Computed values

crystal	system	functional	remark	result
AlMe2(OiPr) adsorbed on hydroxylated anatase TiO2(001), with 4.7 terminal OH per nm²	coverage 0.78 per nm², intact	ωB97M-V//r²SCAN+rVV10	not checked against measurements; the real surface's reconstruction is left out; counts from the monomer, though the vapour can be largely dimers	adsorption energy (negative if bound) -2.39 eV
Ti(OiPr)4 adsorbed on bare monoclinic HfO2(-111)	coverage 0.57 × 10¹⁴ cm⁻², molecular state	r²SCAN+rVV10	not checked against measurements	adsorption energy (negative if bound) -3.94 eV
CF2 on hydroxylated α-Al2O3(0001) with 15.3 bridging OH per nm²	coverage 0.73 × 10¹⁴ cm⁻², molecular state	RPA+rSE@PBEsol//r²SCAN+rVV10	not checked against measurements	adsorption energy (negative if bound) -0.41 eV
SiMe3Cl adsorbed on Si(100)-(2×1), with one H on each dimer atom	coverage 0.85 × 10¹⁴ cm⁻², molecular state	RPA@PBEsol//r²SCAN+rVV10	not checked against measurements	adsorption energy (negative if bound) -0.23 eV
ZrCl4 adsorbed on 4H-SiC(0001), with one H on each top Si atom	coverage 1.02 per nm², intact	HSE06-D3//r²SCAN+rVV10	not checked against measurements	adsorption energy (negative if bound) -0.54 eV
SiH4 + clean bixbyite Y2O3(111) system	coverage 0.52 × 10¹⁴ cm⁻², molecular state	RPA+rSE@PBEsol//r²SCAN+rVV10	not checked against measurements	adsorption energy (negative if bound) -0.69 eV
MoOI2 on O-precovered Mo(110) (8.0 O/nm²)	A = 1.12 nm²	optB88-vdW//rev-vdW-DF2	the same calculation in rev-vdW-DF2 missed its lab check on clean surfaces; the layer rearranges into a higher form than its reference, and a lower one may exist	adsorption energy (negative if bound) -4.32 eV
aniline adsorbed on θ-TaN(0001), with a full layer of NH in the places of the next N	coverage 1.12 × 10¹⁴ cm⁻², molecular state	rev-vdW-DF2	not checked against measurements; an idealized termination	adsorption energy (negative if bound) -0.50 eV
Ti(CH3)Cl3* on Si-terminated TiSi2(021) (C49 phase, cell with a < c < b)	-	rev-vdW-DF2	this method missed its lab check	adsorption energy (negative if bound) -0.45 eV; formation energy (against Ti(s), CH4(g), HCl(g) and H2(g)) -3.38 eV
F2 on the fluorinated β-Ga2O3(010) surface carrying 2.9 terminal and 8.7 bridging F atoms per nm²	coverage 0.73 × 10¹⁴ cm⁻², molecular state	r²SCAN+rVV10	not checked against measurements; the surface is metastable, as it has a lower form; at best metastable, as a reacted form is lower in r2SCAN+rVV10	adsorption energy (negative if bound) -0.38 eV
H2O2/α-quartz SiO2(0001) (bare, Si–O–Si-terminated)	coverage 0.70 × 10¹⁴ cm⁻², molecular state	RPBE-D3//r²SCAN+rVV10	not checked against measurements	adsorption energy (negative if bound) -0.26 eV
adsorbed AlH2F on Ir(111)	-	RPBE//rev-vdW-DF2	the same calculation in rev-vdW-DF2 missed its lab check; a bond is so stretched that an adsorbate may be little more than its pieces	adsorption energy (negative if bound) -3.45 eV; formation energy (against Al(s), HF(g) and H2(g)) -3.86 eV